Calculated properties

DFT (PBEsol) predicts that Zn at the Σ3 (112)[1-10] symmetric tilt grain boundary in bcc W (one solute atom per 0.74 nm²) (remark: the same calculation in r2SCAN missed its lab check) has a minimum segregation energy over all sites, relative to a substitutional site in bulk W (negative if bound) of -0.26 eV.